Simulation summary

- LuLa3O6 in #6, neutral La vacancy defect (site 2 of 3), 30-site supercell, all Δμ = 0 relative to the elemental phases: optB86b-vdW (remark: doubtful: it includes the strain energy of another functional's geometry) ΔEf 12.4 eV
- Cs3ReO5 in Cmcm, neutral O vacancy (site 2 of 3), 36-atom cell, from the pure elements: N12 (remark: doubtful: it includes the strain energy of another functional's geometry) ΔEf 3.1 eV
- MoNb2TaS8 in #8, neutral Ta interstitial, 24-site supercell, all Δμ = 0 relative to the elemental phases: rVV10 (remark: doubtful: the cells may differ in a second way, such as a distortion that only some of them made, so their differences needn't come from the stated change) ΔEf -2.0 eV
- AlPt5 in #123, neutral Al vacancy defect, 54-atom cell, Al-rich growth conditions: HSE06 (remark: doubtful: it includes the strain energy of another functional's geometry) ΔEf 2.9 eV
- Nb2PtS6, neutral Nb vacancy defect in a sheet, 27-site supercell, all Δμ = 0 relative to the elemental phases: PET-OMAD-S (machine-learned potential) ΔEf 6.4 eV
- InAl3B2P6 in P1, neutral Al vacancy (site 2 of 3), 24-atom cell, from the pure elements: WC (remark: doubtful: it includes the strain energy of another functional's geometry) ΔEf 2.8 eV
- ZrRuCoGa in F-43m, neutral Ga vacancy, 32-atom cell, from the pure elements: rMS-RPBEl (remark: doubtful: it includes the strain energy of another functional's geometry) ΔEf 4.7 eV
- NbZr2Hf2S10 in #156, neutral S vacancy defect (site 1 of 10), 45-site supercell, all Δμ = 0 relative to the elemental phases: optB88-vdW (remark: doubtful: it includes the strain energy of another functional's geometry) ΔEf 3.8 eV
- GaAlBN3 in Cc, neutral Al vacancy, 36-atom cell, from the pure elements: PET-OMat-S (machine-learned potential) ΔEf 7.9 eV
- NiPdPtCr in #22, neutral antisite Pd on the Cr sublattice, 32-site supercell, all Δμ = 0 relative to the elemental phases: r²SCAN (remark: doubtful: it includes the strain energy of another functional's geometry) ΔEf 0.8 eV
- Pt3SeTe5 in #157, neutral Te vacancy defect (site 2 of 2), 27-site supercell, all Δμ = 0 relative to the elemental phases: MACE-MPA-0 (machine-learned potential) ΔEf 1.6 eV
- CdMgSSe in #6, neutral Cd vacancy defect (next to 1 S and 3 Se), 32-site supercell, all Δμ = 0 relative to the elemental phases: vdW-DF-cx (remark: doubtful: it includes the strain energy of another functional's geometry) ΔEf 3.7 eV